First-principles data

compound  space group  theory  result
Sn2Ni2Sr  C2/m  DFT (r2SCAN)  minimum Ni–Sn interatomic distance 2.51 Å; minimum Sr–Ni interatomic distance 3.23 Å
VCoMg14O16  P4/mmm  r2SCAN+U  minimum Mg–O interatomic distance 2.07 Å; minimum Co–O interatomic distance 2.11 Å; minimum V–O interatomic distance 2.11 Å
AuNi4Tb  F-43m  DFT (r2SCAN)  distance between nearest nickel atoms 2.43 Å; minimum Ni–Au interatomic distance 2.87 Å; minimum Tb–Ni interatomic distance 2.87 Å
NiZr3As2  Pnma  DFT (r2SCAN)  minimum Ni–As interatomic distance 2.32 Å; minimum Zr–Ni interatomic distance 2.70 Å; minimum Zr–As interatomic distance 2.75 Å
C12H34Cl2N4O2P2Pt  P-1  r2SCAN+rVV10  minimum H–Cl interatomic distance 2.16 Å
B2 ZnSm  -  DFT (r2SCAN)  minimum Sm–Zn interatomic distance 3.13 Å
Zn4RuZr  F-43m  DFT (r2SCAN)  distance between nearest zinc atoms 2.47 Å; minimum Ru–Zn interatomic distance 2.91 Å; minimum Zr–Zn interatomic distance 2.91 Å
Al3AgSc3Ge2  P-62m  DFT (r2SCAN)  minimum Al–Ge interatomic distance 2.61 Å; minimum Ag–Al interatomic distance 2.63 Å; minimum Sc–Ag interatomic distance 2.82 Å